DFT results

We ran optB88-vdW on W3HfSe6Te2 (space group P-6m2) and found that its atomic volume is 23.8 Å³/atom.